Simulation summary

| Crystal | Symmetry | Theory | Volume [Å3/atom] |
|---|---|---|---|
| Ag2ScInS4 | I-4 | GGA-PBEsol | 23.5 |
| 211 MAX phase AlHf2C | - | TM | 16.3 |